Simulation summary

formula & symmetry & theory & remark & formation energy per atom [eV per atom] \\
\hline
TaHf₃CN₃ & Pmmm & HSE06 & - & -1.41 \\
RhTa₂ & I4/mcm & HSE06 & doubtful: it includes the strain energy of another functional's geometry & -0.43 \\
Ag6As2O6SeS & R3 & rMS-RPBEl & - & -0.23 \\
Pb₂Mn₃Sc & P-3m1 & MACE-MPA-0 (machine-learned potential) & not the ground state & 0.18 \\
ordered CrTe₁.₂₅Se₀.₇₅ & R3 & SevenNet-0 (machine-learned potential) & - & -0.28 \\
In₂SbBi & I-42d & LDA & - & -0.03 \\
ZnLi₂Cl₄ & P-42m & r2SCAN+D3(BJ) & - & -1.81 \\
KAgB2O4 & Cm & MACE-MPA-0 (machine-learned potential) & - & -1.98 \\
Rh₃Ca₂As & R-3m & TM & - & -0.64 \\
SnCoAu₂S₄ & I-42m & HSE06 & - & 0.00 \\
AgSr₄ & Pm-3m & WC & - & -0.02 \\
MnIn2 & P4/mmm & HSE06 & - & 0.03 \\
ZnRbP & P-6m2 & PBEsol & - & -0.41 \\
In₄AsBi₃ & R3m & r2SCAN+SOC & doubtful: it includes the strain energy of another functional's geometry & -0.12 \\
Zn₆NbZrY₄ & C2/m & HSE06 & - & -0.22 \\
In₂RhY & Cmcm & r2SCAN & - & -0.74 \\
Cu₂TaAg & P-6m2 & r2SCAN & - & 0.21 \\
AlGa₃PAs₃ & Pmm2 & r2SCAN & - & -0.52 \\
InHf₂C & R3m & r2SCAN-L & doubtful: it includes the strain energy of another functional's geometry & -0.76 \\
PtAlLa₂Ge₂ & Pc & PET-OMAD-S (machine-learned potential) & - & -0.91 \\
In2At3 & I41/amd & PET-MAD-S 1.6 (machine-learned potential) & - & -0.51 \\
InVNbC & P-3m1 & PBEsol & - & -0.46 \\
VRbCl₆ & C2/m & WC & doubtful: it includes the strain energy of another functional's geometry & -1.28 \\
NbVSiGe & Pmm2 & HSE06 & - & -0.30 \\